First-principles data

r2SCAN+rVV10 gives a (010)-oriented surface of orthorhombic K3NbS4 (Pnma, No. 62) (terminated by K over S) a direction-averaged surface stress (tensile positive) of 0.2 N/m.
r2SCAN gives a (010)-oriented surface of orthorhombic Ag3AsS4 (Pmn2_1, No. 31) (terminated by 2 S over 2 Ag) a direction-averaged surface stress (tensile positive) of 0.3 N/m.